[SCAN] ZrMoO4 [P2_1/c, #14] (remark: the magnetic order is undecided): net magnetization = 0.0 μB per atom
[r²SCAN] Ba4Ca8H21F3 [P-62m, #189]: D_calc = 3.06 g/cm³, signed distance to the hull of all other phases (positive above) = 60 meV/atom, cohesive energy = 3.17 eV/atom
[r²SCAN] perovskite YGaO3 [Pnma, #62], (100) surface plane: E_surf = 1.5 J/m^2
[r²SCAN] CaTe2O5 [Pbcn, #60], (021) surface plane: E_surf = 0.5 J/m^2
[r2SCAN+rVV10] YBiO [P4/nmm]: K_0 = 75 GPa
[r²SCAN] Chevrel-phase LaMo6Se8: ΔE_f = -0.9 eV/atom
[HSEsol] Ca5Ag12ZnTe12 [P-31m, #162]: calculated band gap E_g = 0.7 eV
[r²SCAN] Cs5NiAs2 [P-3m1, #164]: average volume per atom = 51 Å³ per atom